PBEsol + non-self-consistent spin-orbit coupling on rescaled r2SCAN geometries predicts that PtSi (No. 62) has a bulk density of states at the Fermi energy of 0.242 states/(eV atom).
PBEsol + non-self-consistent spin-orbit coupling on rescaled r2SCAN geometries gives IrAl (No. 221) a bulk density of states at the Fermi energy of 0.198 states/(eV atom).
r²SCAN predicts that Nb (No. 229) has a bulk density of states at the Fermi energy of 1.43 states/(eV atom).
PBEsol + non-self-consistent spin-orbit coupling on rescaled r2SCAN geometries predicts that WC (No. 187) has a bulk density of states at the Fermi energy of 0.156 states/(eV atom).
r²SCAN gives Mo2N (No. 141) a bulk density of states at the Fermi energy of 0.662 states/(eV atom).
RPBE on rescaled r2SCAN geometries gives Ir (No. 225) a bulk density of states at the Fermi energy of 0.967 states/(eV atom).
PBEsol + non-self-consistent spin-orbit coupling on rescaled r2SCAN geometries predicts that NbAs (No. 109) has a bulk density of states at the Fermi energy of 0.0482 states/(eV atom).
r²SCAN gives Ru (No. 194) a bulk density of states at the Fermi energy of 0.771 states/(eV atom).
RPBE on rescaled r2SCAN geometries gives CoSi (No. 198) a bulk density of states at the Fermi energy of 0.172 states/(eV atom).
PBEsol + non-self-consistent spin-orbit coupling on rescaled r2SCAN geometries gives Os (No. 194) a bulk density of states at the Fermi energy of 0.603 states/(eV atom).
r²SCAN gives Mo3Si (No. 223) a bulk density of states at the Fermi energy of 0.440 states/(eV atom).
RPBE on rescaled r2SCAN geometries gives RhSi (No. 198) a bulk density of states at the Fermi energy of 0.147 states/(eV atom).
RPBE on rescaled r2SCAN geometries gives VSi2 (No. 180) a bulk density of states at the Fermi energy of 0.732 states/(eV atom).
RPBE on rescaled r2SCAN geometries predicts that CoSi2 (No. 225) has a bulk density of states at the Fermi energy of 0.354 states/(eV atom).
RPBE on rescaled r2SCAN geometries predicts that TaAs (I41md) has a bulk density of states at the Fermi energy of 0.0361 states/(eV atom).